Simulation summary

amorphous InGaZnO4 with 6.9 OH/nm², reaction O-Hf(NMe2)3* + H2O → O-Hf(NMe2)2(OH)* + HNMe2 (co-reactant's ligand exchange; following O-H* + Hf(NMe2)4 → O-Hf(NMe2)3* + HNMe2; the grafted Hf is bonded to one O and one OH of the surface), periodic surface cell, 1.16 nm² by RPBE//r2SCAN+rVV10 (remark: not checked against measurements; one patch of a glass that a learned potential made) → adsorption energy before reaction, E(adsorbed) − E(separated) -0.69 eV, reaction energy at the most stable site found, from separated reactants to separated products -1.49 eV
otherwise H-covered Si(001)-2×1, reaction SiH4(g) → SiH3* + H* (dissociative adsorption) at the two atoms of one dimer (bare Si and bare Si), 2.36 nm² cell by r2SCAN+rVV10 (remark: not checked against measurements) → adsorption energy before reaction, E(adsorbed) − E(separated) -0.30 eV, ΔE_rxn from the separated reactants to the product -2.36 eV
α-cristobalite SiO2(101) with single silanols (one OH per surface Si) at 4.9 per nm², reaction O-SiMe2(NMe2)* + O3 → O-SiMe2(NMeCH2-OOOH)* (oxidant's insertion; following O-H* + SiMe2(NMe2)2 → O-SiMe2(NMe2)* + HNMe2; the grafted Si is bonded to one O of the surface), periodic surface cell, 1.63 nm² by r2SCAN+rVV10 (remark: not checked against measurements; the surface has already gained unpaired spins) → adsorption energy before reaction, E(adsorbed) − E(separated) -0.44 eV
OH/H-terminated Ge(100)-(2×1), one of each per dimer, with all OH groups on the same side of the dimer row, reaction O-H* + Ti(OiPr)4 → O-Ti(OiPr)3* + iPrOH (first ligand exchange), periodic surface cell, 1.28 nm² by RPBE//r2SCAN+rVV10 (remark: not checked against measurements) → adsorption energy before reaction, E(adsorbed) − E(separated) 0.45 eV, E(separated products) − E(separated reactants) 0.00 eV, reaction energy at the most stable site found, from separated reactants to separated products 0.10 eV, ΔE_rxn from the separated reactants to the adsorbed products, prior to desorption 0.69 eV, desorption energy of the gas-phase product -0.69 eV
adsorbate-free α-Al2O3(0001) surface, reaction SiMe2(NMe2)2 → SiMe2(NMe2)* + NMe2* (dissociative adsorption), periodic surface cell, 1.37 nm² by RPBE//r2SCAN+rVV10 (remark: not checked against measurements) → adsorption energy before reaction, E(adsorbed) − E(separated) -0.46 eV, ΔE_rxn from the separated reactants to the product -0.68 eV, E(product, best site found) − E(separated reactants) -0.96 eV
non-crystalline HfO2 with 6.7 F atoms per square nanometre, etch step HCl(g) → Cl (on 1 Hf) + H (on 1 O) (HCl splitting its H-Cl bond, starting over Hf and O), 1.19 nm^2 surface supercell by r2SCAN+rVV10 (remark: not checked against measurements; one patch of a glass that a learned potential made; the surface is metastable, as it has a lower form) → E_ads of the reactant prior to reaction (more negative = stronger binding) -0.56 eV, ΔE from the separated reactants to the product -1.09 eV
Si(110) with H termination away from the reaction site, reaction GeCl2(g) → GeCl2* (addition to dangling bonds; the Ge atom bridges the two sites) at two bonded surface atoms (bare Ge and bare Ge), periodic surface cell, 1.25 nm² by HSE06-D3(BJ)//r2SCAN+rVV10 (remark: not checked against measurements; one of the step's bonds has already formed) → adsorption energy before reaction, E(adsorbed) − E(separated) -0.99 eV
fluorinated hexagonal wurtzite (P6_3mc) ZnO(10-10) with 11.9 F/nm², ligand transfer F* + Al(C2H5)3 → C2H5* + AlF(C2H5)2, which hands C2H5 to a top Zn atom (originally bonded to 4 F and 1 O), 1.34 nm^2 surface supercell by RPBE//r2SCAN+rVV10 (remark: not checked against measurements; a structure isn't fully relaxed; its electronic state is in doubt; the surface is metastable, as it has a lower form) → E_ads of the reactant prior to reaction (more negative = stronger binding) 0.17 eV